Calculated properties

According to AM05, trigonal PbSi$_{5}$Ge$_{6}$ [#156] (uniaxially strained by -2% along [0001]) has a computed band gap of 0.00 eV.
At the PBE0 level, trigonal Al$_{4}$TeSe$_{2}$S [#156] ((0001) plane strained biaxially by -1.5%) shows a computed band gap of 1.72 eV.
At the optB88-vdW level, WMo2Si6 [C222] (+2% uniaxial strain along [100], other dimensions held) shows a computed band gap of 0.00 eV.
According to PBE, orthorhombic HfTiSi$_{2}$O$_{8}$ [#71] has a computed band gap of 1.41 eV.